Calculated properties

A substitutional Pt impurity in diamond cubic silicon (charge +1, spin 1/2, about C3v symmetry, nucleus: Si with 4 Si at 2.35 to 2.37 Å, 6.04 Å from the atom with the most spin, mean of 3 alike) was studied in PBEsol on HSE06 geometries, where its net spin on the atom (in its Voronoi cell) equals 0.036 electrons.